## Ir21AlCd2 (Immm)
DFT-HSE06 results
remark: doubtful: it includes the strain energy of another functional's geometry
energy relative to the composition-weighted average of Ir₇Cd and Ir₇Al in their Fm3̄m forms: -10.97 meV per atom